We ran r²SCAN on cadmium arsenide (CdAs4) [#14] and found that its cell parameter a is 5.495 angstrom, its cell length b is 5.552 angstrom and its c is 8.134 angstrom.
When TiRuRhZn intermetallic [#99] is calculated with r²SCAN, the cell parameter a is 3.057 angstrom, the c is 5.946 angstrom, the D_calc is 9.482 g/cm^3, the avg. NN distance r_NN is 2.603 angstrom and the smallest interatomic separation is 2.591 angstrom.
We ran r²SCAN on La3Zn2Sn2 intermetallic [#71] and found that its cell parameter a is 4.474 angstrom, its cell length b is 4.632 angstrom and its c is 19.38 angstrom.
We ran r²SCAN on Zr_{Ti} in TiWRu3Co3 intermetallic [#115] (sublattice concentration 1/4) and found that its cell parameter a is 3.721 angstrom, its c is 7.423 angstrom, its average bond length at the dopant site (12 nearest neighbors) is 2.719 angstrom and its change in average atomic volume is 1.310 %.